Q: What does vdW-DF-cx give for calcite-type scandium borate?
A: The calculated Eg^dir is 4.336 eV.

Q: What does PBEsol0 give for TiNiSn in F-43m (on the lattice of HfNiSn)?
A: The calculated Eg^dir is 2.174 eV and the maximum local spin moment is 0.000 Bohr magnetons.

Q: What does HSE06@PBE give for zinc selenide?
A: The calculated Eg^dir is 2.370 eV.
In the lab, it shows a band gap of 2.82 eV (zincblende, direct).

Task: estimate the GW (G0W0@PBE) result for potassium nitrate-III (under an applied pressure of 16 GPa).
Answer: calculated Eg^dir 6.389 eV